Calculated properties

PtSeTe [P21/m], (010) surface, 9.8 Å film by PBEsol (remark: doubtful) -> density of states within about 0.2 eV of the Fermi level 0.391 states/eV per atom
SrAu$_6$Ge [R$\bar{3}$m, rhombohedral] by PBEsol -> density of states within about 0.2 eV of the Fermi level 0.329 states/eV per atom, shear modulus (Hill average) 12.26 GPa, Young's modulus (Hill average) 35.33 GPa, elastic constant C11 158.3 GPa, elastic constant C12 89.20 GPa, elastic constant C13 71.75 GPa
Fe$_5$Ga (100) [C2/m, monoclinic], film thickness 6.9 Å by HSE06 -> density of states within about 0.2 eV of the Fermi level 0.345 states/eV per atom, spin polarisation near the Fermi level -22.26 %, largest spin moment on one atom 3.140 μB
Fe4ZnGa [C2/m], (110) surface, 14.0 Å film by BEEF-vdW -> density of states within about 0.2 eV of the Fermi level 0.607 states/eV per atom, largest spin moment on one atom 2.672 μB
PtCu$_3$Zn [C2/m, monoclinic] by HSE06 -> density of states within about 0.2 eV of the Fermi level 0.221 states/eV per atom
TiNb$_2$C$_2$ (110) [C2/c, monoclinic], film thickness 17.8 Å by PBEsol -> density of states within about 0.2 eV of the Fermi level 0.556 states/eV per atom
Sc$_4$RhGa$_3$ (110) [P4/mmm, tetragonal], film thickness 11.6 Å by PBEsol (remark: doubtful) -> density of states within about 0.2 eV of the Fermi level 0.675 states/eV per atom
tetragonal TbNi2B2C [I4/mmm] by HSE06 -> density of states within about 0.2 eV of the Fermi level 0.280 states/eV per atom, spin polarisation near the Fermi level 21.26 %, largest spin moment on one atom 5.982 μB